| Compound | Case | Functional | Remark | Lattice thermal conductivity (LTC) at T = 200 K [W/m-K] | Lattice thermal conductivity (LTC) at T = 400 K [W/m-K] | Lattice thermal conductivity (LTC) at T = 600 K [W/m-K] |
|---|---|---|---|---|---|---|
| β-SiC | I substitutional on C, q = +1, n_def = 1 × 10²⁰ cm⁻³, no scattering by free carriers | PBEsol (partly with r2SCAN force constants) + T-matrix and Boltzmann transport | the same calculation in r2SCAN missed its lab check on dopants that give free carriers; the defect's scattering is probably a little low; may not be converged in the phonon mesh; from a small supercell, whose images affect the defect strongly | 203 | 136 | 103 |